First-principles data

Sr₃Mg₂Cu₂As₄ in P3̄m1 was studied in r2SCAN, where its u_rms,∥c(As, 298 K) equals 0.093 Å and its root-mean-square displacement of arsenic perpendicular to the c axis at 298 K equals 0.082 Å.
Pd5Al3 in Pbam was studied in r2SCAN, where its rms vibrational amplitude of Pd in the a direction at 298 K equals 0.081 Å, its square root of the b-axis mean-square displacement of Pd at 298 K equals 0.082 Å, its u_rms,∥c(Pd, 298 K) equals 0.077 Å, its rms vibrational amplitude of Al in the a direction at 298 K equals 0.091 Å, its square root of the b-axis mean-square displacement of Al at 298 K equals 0.084 Å and its u_rms,∥c(Al, 298 K) equals 0.080 Å.
Within r2SCAN, LaCuO₃ in Ama2 is found to have an rms vibrational amplitude of La in the a direction at 298 K of 0.066 Å, a square root of the b-axis mean-square displacement of La at 298 K of 0.070 Å, a u_rms,∥c(La, 298 K) of 0.069 Å, an rms vibrational amplitude of Cu in the a direction at 298 K of 0.060 Å, a square root of the b-axis mean-square displacement of Cu at 298 K of 0.065 Å and a u_rms,∥c(Cu, 298 K) of 0.079 Å.
NaLiS in P4/nmm was studied in r2SCAN, where its u_rms,∥c(Na, 298 K) equals 0.123 Å, its root-mean-square displacement of sodium perpendicular to the c axis at 298 K equals 0.141 Å, its u_rms,∥c(Li, 298 K) equals 0.122 Å, its root-mean-square displacement of lithium perpendicular to the c axis at 298 K equals 0.116 Å, its u_rms,∥c(S, 298 K) equals 0.100 Å and its root-mean-square displacement of sulfur perpendicular to the c axis at 298 K equals 0.098 Å.
YNiSn in Pnma was studied in r2SCAN, where its rms vibrational amplitude of Y in the a direction at 298 K equals 0.080 Å, its square root of the b-axis mean-square displacement of Y at 298 K equals 0.089 Å, its u_rms,∥c(Y, 298 K) equals 0.087 Å, its rms vibrational amplitude of Ni in the a direction at 298 K equals 0.111 Å, its square root of the b-axis mean-square displacement of Ni at 298 K equals 0.085 Å and its u_rms,∥c(Ni, 298 K) equals 0.088 Å.
Within r2SCAN, ZnGeO₃ in Pnma is found to have an rms vibrational amplitude of Zn in the a direction at 298 K of 0.075 Å, a square root of the b-axis mean-square displacement of Zn at 298 K of 0.085 Å, a u_rms,∥c(Zn, 298 K) of 0.074 Å, an rms vibrational amplitude of Ge in the a direction at 298 K of 0.052 Å, a square root of the b-axis mean-square displacement of Ge at 298 K of 0.055 Å and a u_rms,∥c(Ge, 298 K) of 0.053 Å.
NbS₂Br₂ in P1̄ was studied in r²SCAN+rVV10, where its rms vibrational amplitude of Nb in the a direction at 298 K equals 0.080 Å, its square root of the b-axis mean-square displacement of Nb at 298 K equals 0.081 Å, its u_rms,∥c(Nb, 298 K) equals 0.102 Å, its rms vibrational amplitude of S in the a direction at 298 K equals 0.106 Å, its square root of the b-axis mean-square displacement of S at 298 K equals 0.107 Å and its u_rms,∥c(S, 298 K) equals 0.121 Å.
Ni₃PtSi₄ in P2₁/m was studied in r2SCAN, where its rms vibrational amplitude of Si in the a direction at 298 K equals 0.071 Å, its square root of the b-axis mean-square displacement of Si at 298 K equals 0.070 Å and its u_rms,∥c(Si, 298 K) equals 0.072 Å.